Task: estimate the r²SCAN result for corundum-type indium oxide in R-3c, rhombohedral (ISPIN = 1).
Answer: computed band gap 1.80 eV
Experiment gives In2O3 (corundum (α), R-3c) an optical gap of 3.7 eV.

Q: What does r²SCAN give for LiYZr2O6 in Pmc21, orthorhombic?
A: The signed distance to the hull of all other phases (positive above) is 15 meV per atom.

Task: estimate the HSE06 result for Ni2SeI in Pmmn, orthorhombic.
Answer: computed band gap 0.00 eV

Q: What does the learned potential PET-MAD, at its own relaxed structure and not DFT's give for K2Ru2F11 in I4/mmm, tetragonal?
A: The mean atomic volume of the MLFF-optimized structure is 17.58 Å³ per atom, the formation energy ΔEf with structures relaxed and evaluated by a machine-learned interatomic potential is -2.138 eV atom⁻¹ and the machine-learned force field energy above the hull of competing phases at MLFF-optimised geometries is 77 meV per atom.

Q: What does r2SCAN+rVV10 give for Bi2MnO3F3 in Cc, monoclinic?
A: The largest local moment is 3.17 Bohr magnetons, the saturation magnetization is 0.00 T and the energy change from FM to the most stable non-FM ordering is -1 meV per magnetic atom.

Q: What does PBE0 give for CaSiF6 in R-3?
A: The heat of formation is -3.68 eV atom⁻¹.
In the lab, CaSiF6 (tetragonal) shows a formation enthalpy of -2824 kJ/mol (298.15 K).

Q: What does r²SCAN give for Rb2VO2(AsO4) in P-1, triclinic?
A: The computed band gap is 3.39 eV.

Task: estimate the PBE result for MgSn in P4/mmm, tetragonal.
Answer: heat of formation -0.12 eV atom⁻¹

Q: What does r2SCAN+U give for manganese(II) iodide (MnI2) in I-42d, tetragonal?
A: The largest local moment is 4.52 Bohr magnetons, the saturation magnetization is 0.00 T and the energy change from FM to the most stable non-FM ordering is -29 meV per magnetic atom.
In the lab, MnI2 (trigonal, P-3m1) shows an ordered moment of 4.6 μB (for Mn, 1.3 K).

Q: What does r²SCAN give for Os2Be in Pnma, orthorhombic?
A: The density is 17.83 g cm⁻³, the signed distance to the hull of all other phases (positive above) is 333 meV per atom, the cohesive energy of the solid is 6.53 eV atom⁻¹ and the density of states at the Fermi level is 0.80 per eV per atom.

Task: estimate the r²SCAN result for Li4Mg2Os2O9 in C2/m, monoclinic.
Answer: computed band gap 1.16 eV

Task: estimate the r²SCAN result for ordered Ba0.25Ca0.75Se in Pm-3m, cubic.
Answer: average volume per atom 29.3 Å³ per atom

Task: estimate the r²SCAN result for LaAuO3 in Pbcm.
Answer: density 8.43 g cm⁻³ and cohesive energy of the solid 5.27 eV atom⁻¹

Task: estimate the r²SCAN result for PdUO4 in P21/c (no spin).
Answer: average volume per atom 13.8 Å³ per atom

Q: What does r²SCAN give for CdMn3S4 in I-42m?
A: The largest local moment is 4.15 Bohr magnetons, the saturation magnetization is 0.00 T and the energy change from FM to the most stable non-FM ordering is -133 meV per magnetic atom.

Task: estimate the PBE result for A15 trichromium silicide.
Answer: net spin moment 0.00 Bohr magnetons per atom

Q: What does r2SCAN+rVV10 give for ZrIBr in R-3, rhombohedral?
A: The net spin moment is 0.00 Bohr magnetons per atom.

Task: estimate the r2SCAN+U result for InVF6 in Imma, orthorhombic (remark: the magnetic order is undecided).
Answer: energy change from FM to the most stable non-FM ordering 0.0 meV per magnetic atom

Task: estimate the rev-vdW-DF2 result for dysprosium iodide (DyI3) in C2/m, monoclinic.
Answer: average volume per atom 42.1 Å³ per atom

Task: estimate the r2SCAN+U result for Sr2CoRuO6 in C2/m.
Answer: largest local moment 2.92 Bohr magnetons, saturation magnetization 0.00 T and energy change from FM to the most stable non-FM ordering -68 meV per magnetic atom

Q: What does r2SCAN+rVV10 give for OsSBr9 in R3, rhombohedral?
A: The largest local moment is 1.63 Bohr magnetons, the saturation magnetization is 0.00 T and the energy change from FM to the most stable non-FM ordering is -11 meV per magnetic atom.

Task: estimate the r2SCAN+rVV10 result for GaVF6 in R-3, rhombohedral.
Answer: average volume per atom 11.5 Å³ per atom

Q: What does HSE06 give for sanguite (potassium copper trichloride)?
A: The computed minimum direct energy gap is 2.96 eV.

Q: What does r²SCAN give for Ca2LaF7 in Imm2, orthorhombic?
A: The heat of formation is -4.29 eV atom⁻¹.